Computed values

Within optPBE-vdW, the (110) surface of CaLaNiCu (Amm2) (7.1 Å film) is found to have a work function of 3.20 eV. In_Ti in monoclinic HfTiS₂Se₂ (P2/m) (1/4 substitution) was studied in MACE-MPA-0 (machine-learned potential) (remark: doubtful: it includes the strain energy of another functional's geometry), where its substitution energy equals 3.02 eV. tetragonal Ca₂MnPd₃As₄ (P-4m2) was studied in r²SCAN+rVV10, where its density of states within about 0.4 eV of the Fermi level equals 0.350 states/eV per atom, its spin polarisation near the Fermi level equals 2.00 % and its largest spin moment on one atom equals 4.052 μB. hexagonal Mg₂Co₃Ga (P6₃/mmc) was studied in DFT-PBEsol, where its lattice constant a equals 4.869 Å, its lattice constant c equals 7.842 Å, its density equals 6.087 g/cm³, its mean distance to the nearest neighbour equals 2.520 Å and its shortest distance between two atoms equals 2.345 Å.